Simulation summary

compound; system; method; remark; result
CH3C(C)(CH3)NH2* dissociation into CH3C(C)CH3* and NH2* on Ir(111); -; rev-vdW-DF2; not checked against measurements; reaction energy for separately adsorbed reactants and products -0.23 eV
bare tetragonal SrTiO3(001), SrO-ended; etch step PF3(g) → F (on 3 Sr and 1 Ti) + PF2 (on 1 O and 2 Sr) (PF3 breaking its P-F bond), 1.21 nm² cell; rev-vdW-DF2//r2SCAN+rVV10; not checked against measurements; E(product) − E(separated reactants) -2.87 eV
CH3NC(CH2)NCH* dissociation into CH3NCCH2* and HCN* on Ru(10-11); -; RPBE//rev-vdW-DF2; not checked against measurements; reaction energy for separately adsorbed reactants and products -0.98 eV
Hf(NH)Br2* → HfBr2* + NH* on Hf/N-terminated HfN(100); -; rev-vdW-DF2; "this method puts whole depositions too far uphill; the program warned about an electronic state"; reaction energy for separately adsorbed reactants and products 1.54 eV
reaction iPr-amd* → CH3CH(CH2)NC(CH3)NCH(CH3)CH3* + H* on Co/Si-terminated CoSi(100); iPr-amd: N,N'-diisopropylacetamidinate; RPBE//rev-vdW-DF2; not checked against measurements; reaction energy for separately adsorbed reactants and products 0.26 eV
OH-terminated amorphous Al2O3 (7.2 OH nm⁻²); reaction O-H* + Zr(NMe2)4 → O-Zr(NMe2)3* + HNMe2 (Zr(NMe2)4 = tetrakis(dimethylamido)zirconium), 1.11 nm² of surface per supercell; rev-vdW-DF2//r2SCAN+rVV10; "not checked against measurements; one patch of a glass that a learned potential made; the slab has a lower form"; "ΔE, separated reactants → adsorbed products -2.56 eV; ΔE_r for non-interacting reactants going to non-interacting products -2.32 eV; gaseous product desorption energy 0.24 eV"
reaction Al(N(CH3)2)2(MeCp)* → Al(N(CH3)2)2* + (MeCp)* on Al/Sc-terminated Al3Sc(111); -; rev-vdW-DF2; this method puts whole depositions too far uphill; reaction energy for separately adsorbed reactants and products -0.81 eV
the reaction H2* → 2 H* on Rh(111) precovered with 7.0 Cl per nm²; 1.01 nm² cell; r2SCAN+rVV10//rev-vdW-DF2; "not checked against measurements; the slab's lower magnetic state isn't used"; reaction energy for separately adsorbed reactants and products -0.68 eV